| Crystal | Symmetry | Case | Method | Remark | Substitutional energy [eV] |
|---|---|---|---|---|---|
| α-Si3N4 | - | oxygen dopant on a nitrogen site (site 4 of 4), 1-in-16 replacement | MACE-MPA-0+D3(BJ) (machine-learned potential) | - | -1.8 |
| rhombohedral Ni3TeO6 | R3 | chlorine dopant on an oxygen site (site 2 of 2), 1-in-24 replacement | DFT-r2SCAN | not the ground state; doubtful: it includes the strain energy of another functional's geometry | 3.3 |
| Ca2ZnGe3H2 | Pm | Sr substituting for Ca (site 1 of 2), 1 in 8 | DFT-PBEsol | doubtful: it includes the strain energy of another functional's geometry | -0.2 |
| trigonal CdMgTe2 | P3m1 | chlorine dopant on a tellurium site (next to 1 Cd and 3 Mg), 1-in-18 replacement | MACE-MPA-0 (machine-learned potential) | - | -0.5 |
| monoclinic TiSnSe4 | P2/m | bismuth dopant on a selenium site (next to 1 Sn and 2 Ti), 1-in-16 replacement | r²SCAN+D3(BJ) | - | 0.6 |
| Ga3Te4 | I41/amd | Ge substituting for Ga (6-fold site), 1 in 12 | DFT (LDA) | doubtful: it includes the strain energy of another functional's geometry | 0.3 |
| BaSr | Pm-3m | Eu substituting for Ba, 1 in 16 | DFT-r2SCAN | doubtful: it includes the strain energy of another functional's geometry | 0.0 |
| fluorite CaF2 | - | oxygen dopant on a fluorine site, 1-in-16 replacement | DFT-PBE | - | 4.6 |
| monoclinic MgGe2O5 | Pc | nitrogen dopant on an oxygen site (site 2 of 10), 1-in-20 replacement | SevenNet-0 (machine-learned potential) | - | 4.5 |
| CsFeS2 | Imm2 | P substituting for S (6-fold site), 1 in 16 | PET-OMat-S (machine-learned potential) | doubtful | 1.0 |
| Ni8GeSi3 | Pm | Co substituting for Ni (site 5 of 8), 1 in 16 | r²SCAN+rVV10 | doubtful: it includes the strain energy of another functional's geometry | 0.3 |
| cubic Li2ZnGe | F-43m | copper dopant on a zinc site, 1-in-8 replacement | DFT-PBEsol | - | -0.4 |